| crystal | symmetry | case | lab value | theory | remark | result |
|---|---|---|---|---|---|---|
| Sr₃ZnPtO₆ | R3̄c | rhodium substituting for platinum, 1 in 4 | - | GGA-PBEsol | - | net magnetic moment of the simulation cell (spin only) 1 Bohr magnetons; largest local magnetic moment (spin contribution) 0.441 Bohr magnetons |
| TaCoSi | F4̄3m | zirconium substituting for tantalum, 1 in 8 | - | r²SCAN | - | computed largest eigenvalue gap in the neighborhood of the Fermi level 1.334 eV; computed energy of the lowest unoccupied state relative to the highest occupied state 0.000 eV |
| hexagonal U₃O₈ (101̄0) | - | 5.9 Å film | - | LDA+U | - | net magnetic moment μ 0.18 Bohr magnetons per atom |
| YAu₈Al₂ | C2/m | - | - | r2SCAN+D3(BJ)-ATM | - | E_form -0.43 eV atom⁻¹ |
| MgZn₂Se₂Te | P3m1 | neutral tellurium vacancy defect (next to 4 Zn), 48-atom cell, from the pure elements | - | PBEsol+D3 | doubtful: it includes the strain energy of another functional's geometry | defect formation energy 3.78 eV |
| L12 ScIr3 | Pm-3m | neutral Ir vacancy, 32-atom cell, Sc-rich | - | GGA-PBEsol | - | defect formation energy 1.46 eV |
| HgZn₂S₃ | R3 | neutral zinc-on-mercury antisite defect (site 1 of 2), 24-atom cell | - | N12-SX | - | computed largest eigenvalue gap in the neighborhood of the Fermi level 2.273 eV; computed energy of the lowest unoccupied state relative to the highest occupied state 2.273 eV |
| monoclinic wolframite ScNbO₄ (110) | - | 11.0 Å film | - | HSE12s | - | IP 7.67 eV |
| Hg2SiTe4 | I-4 | Zn substituting for Hg (site 2 of 2), 1 in 10 | - | GGA-PBEsol | - | computed largest eigenvalue gap in the neighborhood of the Fermi level 0.557 eV; computed energy of the lowest unoccupied state relative to the highest occupied state 0.557 eV |
| EuTiO₃Cl (100) | C2/m | 9.3 Å film | - | PBEsol+SOC | - | computed E_gap 0.00 eV |
| spinel Mg₂GeO₄ | - | carbon substituting for oxygen, 1 in 32 | Mg2GeO4 (spinel, Fd-3m): optical gap = 5.1 eV (film, spectroscopic ellipsometry) | HSE | - | computed largest eigenvalue gap in the neighborhood of the Fermi level 3.781 eV; computed energy of the lowest unoccupied state relative to the highest occupied state 3.781 eV; net magnetic moment of the simulation cell (spin only) 2 Bohr magnetons |
| La₃Mn₂N₅ (010) | Immm | 7.5 Å film | - | PBEsol+DMFT | not the ground state | maximum dynamically screened moment of a d shell in the paramagnetic state 3.311 Bohr magnetons; largest equal-time local magnetic moment of any d shell 3.532 Bohr magnetons |
| InAl₂P₂As | I4̄m2 | - | - | GGA-PBEsol | doubtful | electron effective mass 0.33 m0 |
| CoAl5 | I4/mcm | - | - | HSE | - | density of states N(E) averaged over approximately E_F ± 0.4 eV 0.233 states/eV per atom |
| TiS₂I₂ | P1̄ | - | - | HISS | - | computed minimum direct band gap 2.207 eV |
| Sn₃PbSi₂ | I4̄m2 | - | - | HSE | - | computed E_gap 0.00 eV |
| Sr₂PdCuAs₄ (010) | Amm2 | 11.0 Å film | - | r²SCAN | - | E_vac − E_F 3.72 eV |
| Rh₃Ni₂CuAl₆ | C2/m | palladium substituting for rhodium (site 1 of 2), 1 in 9 | - | GGA-PBEsol | - | density of states N(E) averaged over approximately E_F ± 0.4 eV 0.442 states/eV per atom |
| YGaAl₂N₄ | Pm | - | - | LDA | - | computed largest eigenvalue gap in the neighborhood of the Fermi level 2.127 eV; computed energy of the lowest unoccupied state relative to the highest occupied state 2.127 eV |
| W₂Si (010) | Fddd | 4.2 Å film | - | r²SCAN | - | density of states N(E) averaged over approximately E_F ± 0.2 eV 0.576 states/eV per atom |
| NbRuRhAl | - | slab cut parallel to the (110) plane, about 8 Å thick, with Ti for the outermost Al | - | HSE | - | computed E_gap 0.00 eV |
| GaAlAsSb (100) | Pmm2 | 10.5 Å film | - | WC | - | computed minimum direct band gap 0.736 eV |
| La7Rh3 | P63mc | Y substituting for La (site 2 of 3), 1 in 28 | - | HSE | - | computed energy of the lowest unoccupied state relative to the highest occupied state 0.000 eV |
| ScIn4AlN6 | C2 | - | - | HSE | - | computed largest eigenvalue gap in the neighborhood of the Fermi level 2.073 eV; computed energy of the lowest unoccupied state relative to the highest occupied state 2.073 eV |
| BiSbSTe₂ | Cm | 2D form, 1 layer | - | rev-vdW-DF2 | doubtful | IP 5.28 eV |
| Y₂NiZnO₆ | R3̄ | cadmium substituting for zinc, 1 in 4 | - | HSE | - | computed largest eigenvalue gap in the neighborhood of the Fermi level 2.431 eV; computed energy of the lowest unoccupied state relative to the highest occupied state 2.431 eV |
| Ba₂Sr₄N₃H₃ | C2/m | - | - | GGA-PBEsol | - | mean high-frequency relative permittivity 6.848; direction-averaged n(0) 2.617 |
| Ag2Al | P4/nmm | (101) surface, 11.1 Å film | - | v2-sregTM | - | E_vac − E_F 4.27 eV |
| SrMg₂Pt (001) | Cmcm | 8.1 Å film | - | r2SCAN+SOC | - | density of states N(E) averaged over approximately E_F ± 0.2 eV 0.531 states/eV per atom |
| δ-Cr | - | substitutional cobalt (12-fold site), 1 in 32 | - | BEEF-vdW | - | density of states N(E) averaged over approximately E_F ± 0.4 eV 0.927 states/eV per atom |
| Mg₆Zn₂S₃O₂SeTe₂ | Pmm2 | - | - | GGA-PBEsol | doubtful: the cell and its end members may not have kept one structure | excess enthalpy over a mechanical mixture of Pmm2 Zn₈S₃O₂SeTe₂ and Pmm2 Mg₈S₃O₂SeTe₂ 53.94 meV atom⁻¹ |
| AuNiSb | F-43m | - | - | GGA-PBEsol | - | density of states N(E) averaged over approximately E_F ± 0.4 eV 0.551 states/eV per atom |